Calculated properties

Calculations on a surface Ti atom (bonded to 5 N, and to Cl of the adsorbate; 0.1 Å above the adsorbate-free surface's top heavy atom; one of 2 alike) beside the adsorbed product of the step HfCl3* → HfCl2* + Cl* (earlier: HfCl4 dissociates at its bond to Cl) on clean TiN(100) (0.86 nm⁻² coverage) with r²SCAN+rVV10 (remark: the product may have lower forms) yield a distance from Ti to its nearest bonded N neighbour of 2.10 Å, a length of the longest titanium–nitrogen bond of 2.22 Å and a length of the Ti-Cl bond to the adsorbed species of 2.31 Å.